DFT results

compound  system  functional  remark  result
CH<sub>2</sub>CHCHCH* → CHCHCHCH* + H* on Ru(0001)  -  harmonic transition-state theory on rev-vdW-DF2  this method missed its lab check on barriers  log10 of the forward rate constant in s⁻¹ at 200 °C 10.6; log10 of the forward rate constant in s⁻¹ at 300 °C 10.9; log10 of the forward rate constant in s⁻¹ at 400 °C 11.2; log10 of the reverse rate constant in s⁻¹ at 300 °C, per site at unit coverages 6.0
decomposition of surface-bound MoO<sub>2</sub>Cl<sub>2</sub> to surface-bound MoOCl<sub>2</sub> and O on Mo(110) with 7.1 coadsorbed NH per nm²  periodic surface cell of 1.12 square nanometres  harmonic transition-state theory on rev-vdW-DF2  this method missed its lab check on clean surfaces' barriers; the layer rearranges into a higher form than its reference, and a lower one may exist; an adsorbed state may be short-lived; it may split as it lands; the layer has a lower arrangement that the search missed; the search may have missed a lower arrangement of the layer; may be too fast, as any rise to the separated fragments isn't counted  log10 of the forward rate constant in s⁻¹ at 200 °C 7.6; log10 of the forward rate constant in s⁻¹ at 300 °C 8.5; log10 of the forward rate constant in s⁻¹ at 400 °C 9.1